Computed values

PET-OMAD-S (machine-learned potential) predicts that a (110)-oriented TiRu2Al surface (P4/mmm) (6.4 Å thin film) has a surface energy per unit area of 2.58 J m⁻².
MACE-MPA-0 (machine-learned potential) gives NiZnSe2 (R-3m) a frequency of the lowest Γ-point optical mode (negative values denote imaginary frequencies) of 64.33 cm^-1.
HSE06@PBE gives S_i^0 in SnGe3S2Se2 (Pm) (32-site supercell) a computed max. energy gap near E_F of 1.387 eV and a computed energy gap between occupied and unoccupied states of 1.387 eV.
r²SCAN gives LaIrIn5 (P4/mmm) a density of states within about 0.4 eV of the Fermi energy of 0.358 states/eV per atom.
BLYP predicts that a (11-20)-oriented TaNbC2 surface (P-6m2) (7.4 Å thin film) has a work function of 3.58 eV.
LDA predicts that a sheet of 1T-CrTe2 (P-3m1) (4 layers) has a density of states within about 0.2 eV of the Fermi energy of 0.587 states/eV per atom, a spin polarisation near the Fermi level of 56.36 % and a maximum atom-resolved spin moment of 2.476 μB.
r²SCAN gives TaNbW2Si8 (P-1) a calculated density of 8.582 g/cc, an avg. NN distance r_NN of 2.633 Å, a length of lattice vector a of 4.597 Å, a b of 6.478 Å, a cell length c of 6.501 Å and a mean Ta–neighbor distance (10 nearest neighbors) of 2.664 Å.
PBE predicts that V_Y^0 in LaYO3 (P3m1) (30-atom supercell, elemental reference states) (remark: doubtful: it includes the strain energy of another functional's geometry) has a formation energy of 13.12 eV.